Calculations on Ge on the Al site (Ge(Al)) (next to 8 Ni) in Ni3CuAl4 in #47 (sublattice concentration 1/16) with LDA yield an average DOS within approximately ±0.4 eV of the Fermi level of 0.325 states/eV per atom.
Calculations on CdCo2F6(10-10) in #162 (17.9 Å slab) with HSE06 (remark: doubtful: the cells may be in different spin or electronic states, so their differences needn't come from the stated change) yield a specific surface energy of 0.72 J/m².